formula & symmetry & system & method & density of states N(E) averaged over approximately E_F ± 0.4 eV [states/eV per atom] \\
\hline
WSiC2 & R3m, No. 160 & N at the C position (4-fold site), sublattice concentration 1/14 & vdW-DF-cx & 0.389 \\